{"formula": "PtSi2P4", "sg": "P2/m", "xc": "r2SCAN+rVV10", "V/N [Å^3/atom]": 19}
{"formula": "Li₂Cu₂O₃", "sg": "P2₁/m", "xc": "r2SCAN", "D_calc [g/cm^3]": 4.52, "signed distance to the hull of all other phases (positive above) [meV atom⁻¹]": 33, "crystal binding energy relative to isolated atoms [eV per atom]": 4.08}